formula, symmetry, system, method, remark, result
tetragonal Fe2Co3Pd, "P4mm, tetragonal", in the Fe2Co3Ni lattice, hybrid DFT (HSE06), doubtful: the cell isn't fully relaxed, "near-Fermi-level density of states (DOS, window half-width ≈ 0.2 eV) 0.378 states/eV per atom; spin polarisation of the electronic states near the Fermi level -39.28 %; maximum local spin moment 3.240 μB"
cubic Mn3Ni, "Pm-3m, cubic", -, LAK, doubtful, mean Fermi speed 2.912 10⁵ m/s
monoclinic ordered Al0.4In0.2Ga0.4As, "Cm, monoclinic", -2.4% equibiaxial strain in (010), DD-PBE0, -, calculated smallest direct gap 1.327 eV
MgNi2Al, P4/mmm, +2.25% uniaxial strain along [110], HSE12s, -, calculated E_gap 0.00 eV
trigonal Cu2Ga3, "P-3m1, trigonal", in the Cu2Al3 lattice, PBEsol+D3(BJ), -, "near-Fermi-level density of states (DOS, window half-width ≈ 0.2 eV) 0.340 states/eV per atom"
tetragonal YScRuAg, "P4mm, tetragonal", -, hybrid DFT (HSE06), without LO-TO splitting, highest phonon wavenumber at q = 0 (without LO–TO splitting) 266 cm-1
tetragonal ordered In0.5Al0.5P0.75As0.25, "P-4m2, tetragonal", +3% uniaxial strain parallel to [110], hybrid DFT (HSE06), -, atomic volume 23.8 Å3/atom
Cs2Al2As2S, C2/m, at 8 GPa, rMS-RPBEl, -, calculated smallest direct gap 1.926 eV
tetragonal MgY2Ag, "P4mm, tetragonal", -, PET-OMat-S (machine-learned potential), -, atomic volume 25.7 Å3/atom
tetragonal BaCrNiAs2, "I-4m2, tetragonal", at 16 gigapascals, DFT (r2SCAN), without LO-TO splitting, highest phonon wavenumber at q = 0 (without LO–TO splitting) 348 cm-1
hexagonal Ta4GaC2As, "P-6m2, hexagonal", in the Ta4SnC2As lattice, DFT (r2SCAN), -, e-ph resistivity at room temperature (I ∥ ab) 17.74 uOhm cm; c-axis resistivity due to electron-phonon scattering at room temperature 81.69 uOhm cm; electron-phonon coupling constant λ 0.414; mean free path of electrons at room temperature 7.098 nm
tetragonal TiNbO4, "I-4m2, tetragonal", -2% uniaxial strain parallel to [001], DFT (r2SCAN), -, calculated E_gap 0.00 eV